{"formula": "bare TiN(100) vs. amorphous SiO₂ (4.1 OH nm⁻²)", "case": "initial uptake of trihydrido(trimethylamine)aluminium with no inhibitor, precursor at 10 Pa", "xc": "transition-state theory on rev-vdW-DF2//r²SCAN+rVV10 (no better than guessing on published processes)", "remark": "this method missed its lab check on sticking probabilities; first steps on ideal surfaces, not a film's selectivity; one patch of a glass that a learned potential made; the limits are for a further step that takes 1 s or no time; the slab has a lower form; this approach missed its lab check on selectivity; uptake on TiN(100) may be too high", "lower limit of log10 of the uptake rate on TiN(100) over that on SiO2 (350 °C)": -2.2, "upper limit of log10 of the uptake rate on TiN(100) over that on SiO2 (350 °C)": 0.2}